compound, symmetry, system, theory, remark, result
bond scission of adsorbed HCOOH that gives COOH* and H* on molybdenum (111), -, -, optB88-vdW//rev-vdW-DF2, the same calculation in rev-vdW-DF2 missed its lab check, activation barrier relative to the adsorbed reactant 0.45 eV; apparent activation energy relative to the gas-phase reactant -1.32 eV
fragmentation of adsorbed Ru(C₂H₅)Cl(CO)₃ into RuCl(CO)₃ and C₂H₅ adspecies on Al-terminated RuAl(100), -, -, r2SCAN+rVV10//rev-vdW-DF2, this method puts whole depositions too far uphill, energy of reaction with all species adsorbed separately -0.79 eV
C16 Zr2Ni, I4/mcm, r2SCAN structure, r2SCAN with spin–orbit coupling + Boltzmann transport with a constant mean free path, the same calculation in r2SCAN missed its lab check; the mean Hall coefficient's sign depends on the scattering that is assumed, "ordinary RH (B ∥ a, B → 0, 295 K) 1.05 ×10⁻¹⁰ m³/C; low-field ordinary RH (295 K, H ∥ c) -1.37 ×10⁻¹⁰ m³/C; direction-averaged ordinary low-field Hall coefficient RH at 295 K (negative for electrons) 0.241 ×10⁻¹⁰ m³/C"
bare tungsten(110), -, "reaction MoCl5 → MoCl5* (between the inhibitors) at a full inhibitor layer of hexanethiol (bound by HexSH → C6H13S* + ½ H2; 6.1 per nm²), less one molecule per cell,, at a gas pressure of 10 Pa, in a 1.48 nm² simulation cell", transition-state theory on r2SCAN+rVV10, "not checked against measurements; each molecule is taken to wait as the bound ion; from a constrained structure, not a true saddle; the inhibitors move aside, over an unknown barrier; the reference layer relaxed to a lower form; the top may be a constrained point on the way into the layer; with estimated vibrations", "lg(k_rev/s⁻¹), T = 400 °C -10.4; log10 of the reactive sticking coefficient at 400 °C -0.8"